{"compound": "monoclinic Co2Pt", "space_group": "Cm, No. 8", "method": "DFT (PBEsol)", "net moment [μB per atom]": 1.29}
{"compound": "Cr2P2O7", "space_group": "P21/c", "method": "HSE06 hybrid DFT", "net moment [μB per atom]": 0.73}
{"compound": "orthorhombic CoRuNi2", "space_group": "Pmm2, No. 25", "system": "atomic ordering with P4mm symmetry", "method": "BEEF-vdW", "net moment [μB per atom]": 0.50}
{"compound": "cubic MgMnIrPt", "space_group": "F-43m, No. 216", "method": "r²SCAN+rVV10", "remark": "not the ground state", "net moment [μB per atom]": 1.10}
{"compound": "Ca2NiN2", "space_group": "I4/mmm", "method": "AM05", "net moment [μB per atom]": 0.00}
{"compound": "tetragonal Fe5CoRh2", "space_group": "I4/mmm, No. 139", "system": "biaxial ε∥ = -1.5%, (001) plane", "method": "r2SCAN meta-GGA", "net moment [μB per atom]": 2.33}
{"compound": "orthorhombic Sc2MnCuSn4", "space_group": "Amm2, No. 38", "method": "DFT (PBEsol)", "net moment [μB per atom]": 0.27}
{"compound": "rhombohedral CdCr2VO6", "space_group": "R3, No. 146", "system": "+2% axial strain in the [11-20] direction", "method": "DFT (PBEsol)", "net moment [μB per atom]": 0.70}
{"compound": "rhombohedral Na2Mn3Cl8", "space_group": "R-3m, No. 166", "system": "spin-parallel state", "method": "r2SCAN meta-GGA", "net moment [μB per atom]": 1.15}
{"compound": "trigonal V2Zr3S3Se7", "space_group": "P3m1, No. 156", "method": "rev-vdW-DF2", "net moment [μB per atom]": 0.15}
{"compound": "tetragonal Co2NiSn", "space_group": "P4/mmm, No. 123", "system": "fixed Pd2NiSn cell", "method": "DFT (PBEsol)", "net moment [μB per atom]": 0.59}
{"compound": "trigonal LaNiO6Cl", "space_group": "P312, No. 149", "method": "HSE06 hybrid DFT", "remark": "not the ground state", "net moment [μB per atom]": 0.22}
{"compound": "monoclinic KNaMnCl6", "space_group": "C2, No. 5", "system": "spin-parallel state", "method": "PBEsol+U", "net moment [μB per atom]": 0.33}
{"compound": "FePt2Ni3", "space_group": "Pmmm", "system": "at 4 GPa", "method": "DFT (PBEsol)", "remark": "doubtful: two programs disagree under PBEsol", "net moment [μB per atom]": 0.89}
{"compound": "tetragonal LaMnNP", "space_group": "P4/nmm, No. 129", "system": "ferromagnetic configuration", "method": "DFT (PBEsol)", "net moment [μB per atom]": 0.36}
{"compound": "trigonal Fe5Pd", "space_group": "P-3m1, No. 164", "method": "r²SCAN+SOC", "net moment [μB per atom]": 2.38}
{"compound": "CsCrTe2", "space_group": "R3m", "system": "+0.5% biaxial strain in the (0001) plane", "method": "r2SCAN meta-GGA", "net moment [μB per atom]": 0.75}
{"compound": "tetragonal Fe6Ga2N", "space_group": "P4/mmm, No. 123", "system": "biaxial ε∥ = +1.6%, (001) plane", "method": "DFT (PBEsol)", "net moment [μB per atom]": 1.02}
{"compound": "CoPt6In", "space_group": "P4/mmm", "system": "+1% biaxial strain in the (001) plane", "method": "optB88-vdW+SOC", "remark": "not the ground state", "net moment [μB per atom]": 0.35}
{"compound": "Hf4TiV", "space_group": "Amm2", "method": "DFT-LDA", "net moment [μB per atom]": 0.27}
{"compound": "orthorhombic Zr3Co3Zn2Hg", "space_group": "Amm2, No. 38", "system": "Amm2 configuration, 50% heteroatomic pairs", "method": "r2SCAN meta-GGA", "net moment [μB per atom]": 0.23}
{"compound": "ReVS2Se2", "space_group": "P-6m2", "method": "HSE06 hybrid DFT", "net moment [μB per atom]": 0.33}
{"compound": "rhombohedral CdMoF6", "space_group": "R-3, No. 148", "system": "biaxial ε∥ = +0.8%, (0001) plane", "method": "PBEsol0", "net moment [μB per atom]": 0.25}
{"compound": "hexagonal USn", "space_group": "P63/mmc, No. 194", "method": "DFT-LDA", "net moment [μB per atom]": 1.21}
{"compound": "CoPd2", "space_group": "C2/m", "system": "spins ferromagnetic", "method": "r2SCAN meta-GGA", "net moment [μB per atom]": 0.90}
{"compound": "InCrGaF6", "space_group": "C2", "method": "rMS-RPBEl", "net moment [μB per atom]": 0.44}
{"compound": "tetragonal YFe2Al2", "space_group": "I4/mmm, No. 139", "system": "ferromagnetic configuration", "method": "DFT-LDA", "net moment [μB per atom]": 0.35}
{"compound": "orthorhombic Ti2Cu3", "space_group": "Cmcm, No. 63", "method": "DFT (PBEsol)", "net moment [μB per atom]": 0.19}
{"compound": "cubic MgV3N", "space_group": "Pm-3m, No. 221", "method": "MS0", "net moment [μB per atom]": 0.59}
{"compound": "LaTi2FeO6", "space_group": "R3", "method": "OFR2", "net moment [μB per atom]": 0.30}
{"compound": "Fe5Al3", "space_group": "Im-3m", "system": "+1% biaxial strain in the (001) plane", "method": "r2SCAN meta-GGA", "net moment [μB per atom]": 1.45}
{"compound": "CoPtV2Si4", "space_group": "Pm", "method": "WC", "net moment [μB per atom]": 0.03}